DFT results

Calculations on a C15 ScNi2(111)/zinc-blende ZnTe(110) stack with r2SCAN+rVV10 (remark: this method failed a lab check: work of separation) yield a work of separation of 1.96 J/m².
Calculations on a cubic CoSi2(111)/rhombohedral Sb2TeSe2(0001) stack with r2SCAN+rVV10 yield a shortest distance across of 3.00 Å.
Calculations on the V3Hf/a-ZrO2 interface with DFT-r2SCAN (remark: a learned potential made the glass) yield a work function of the parted electrode of 3.78 eV and a unrelaxed work of separation of 4.23 J/m².
Calculations on a cubic SrZrO3(100)/tetragonal NdOBr(001) stack with r2SCAN+rVV10 yield a work of separation of 0.440 J/m², a shortest distance across of 3.09 Å and an interface dipole of 0.523 eV.
Calculations on Heusler InPd2Ti with DFT-r2SCAN yield a theoretical band gap of 0.00 eV.
Calculations on Fm-3m SrO(100) on C2/c Bi2Se3O10(100) with r2SCAN+rVV10 yield a work of separation of 0.657 J/m², a shortest distance across of 1.70 Å and an interface dipole of -2.50 eV.
With r2SCAN+rVV10, we obtain for Fm-3m KCl(110) on P-31m CaSb2O6(11-20) a work of separation of 0.586 J/m², a shortest distance across of 2.47 Å and an interface dipole of -1.79 eV.
With r2SCAN+rVV10, we obtain for a chalcopyrite AgAlTe2(110)/rhombohedral GeTe(11-20) stack a work of separation of 0.664 J/m², a shortest distance across of 2.65 Å and an interface dipole of 0.0283 eV.
With r2SCAN+rVV10, we obtain for I4/mcm CoSn2(110) on P63/mmc Ru(10-10) a work of separation of 3.74 J/m², a shortest distance across of 2.67 Å and a contact potential of -0.370 eV.
Calculations on P4/nmm PbClF(001) on P63/mmc Na3P(0001) with r2SCAN+rVV10 with HSE06 band edges yield a valence offset (film less substrate) of -4.06 eV and a conduction offset (film less substrate) of -0.926 eV.
With DFT-r2SCAN, we obtain for La3AlGe [Pmc21] a net magnetic moment of 0.00 μB/atom.
With r2SCAN with HSE06 band edges, we obtain for the NiSi/Si(111) interface, with interfacial Sn (remark: this method failed a lab check: a barrier's change on adding atoms) an electron barrier of 0.572 eV and a hole barrier of 0.547 eV.
Calculations on an orthorhombic Nb3B4(001)/triclinic HfZrO4(001) [baddeleyite (001)] stack with r2SCAN+rVV10 yield a shortest distance across of 1.98 Å and an interface dipole of -0.364 eV.
Calculations on the rhombohedral BaTiO3(11-20)/rhombohedral CaCN2(11-20) heterointerface with r2SCAN+rVV10 with HSE06 band edges yield a valence offset (film less substrate) of -1.20 eV and a conduction offset (film less substrate) of -2.39 eV.
With r2SCAN+rVV10 with HSE06 band edges, we obtain for the cubic AgBr(100)/cubic BaZrO3(100) heterointerface a valence offset (film less substrate) of 1.92 eV and a conduction offset (film less substrate) of -0.819 eV.
With HSE06 with spin–orbit coupling, we obtain for the Si/Si0.25Ge0.71875Sn0.03125 heterojunction on a (001) Si0.75Ge0.25 substrate an electron barrier from the first layer into the second of 0.398 eV, a hole barrier from the first layer into the second of -0.741 eV, a theoretical first layer's gap of 0.961 eV and a theoretical second layer's gap of 0.617 eV.
With r2SCAN+rVV10, we obtain for a rhombohedral CaCN2(01-12)/cubic CdSe(110) stack a work of separation of 0.408 J/m², a shortest distance across of 2.35 Å and an interface dipole of -0.789 eV.
With r2SCAN+rVV10, we obtain for P42/nmc HfO2(100) on P63/mmc CaIn2P2(0001), fit 2 a work of separation of 0.871 J/m², a shortest distance across of 2.13 Å and an interface dipole of -1.80 eV.
With HSE06 with spin–orbit coupling, we obtain for the In0.1875Al0.125Ga0.6875As/Al0.5Ga0.5As heterojunction on a (001) GaAs substrate an electron barrier from the first layer into the second of 0.427 eV, a hole barrier from the first layer into the second of 0.299 eV, a theoretical first layer's gap of 1.23 eV and a theoretical second layer's gap of 1.96 eV.
With r2SCAN+rVV10, we obtain for a rhombohedral LaCuO3(10-14)/cubic Ge(110) stack (remark: this method failed a lab check: work of separation) a work of separation of 2.98 J/m².
Calculations on a tetragonal FePt(101)/rhombohedral RhF3(11-20) stack with r2SCAN+rVV10 yield a shortest distance across of 1.86 Å and an interface dipole of -2.41 eV.
With r2SCAN+rVV10, we obtain for a delafossite PtCoO2(0001)/hexagonal K3As(0001) stack a shortest distance across of 2.54 Å and an interface dipole of 5.72 eV.
With HSE06 with spin–orbit coupling, we obtain for Al0.4375Ga0.5625P0.6875Sb0.3125/GaAs0.9375Sb0.0625 on GaAs(001) an electron barrier from the first layer into the second of -0.268 eV, a hole barrier from the first layer into the second of -0.108 eV, a theoretical first layer's gap of 1.51 eV and a theoretical second layer's gap of 1.13 eV.
With r2SCAN with HSE06 band edges, we obtain for Sb3Y on amorphous HfO2 (remark: a learned potential made the glass; doubtful) a hole barrier of 3.98 eV.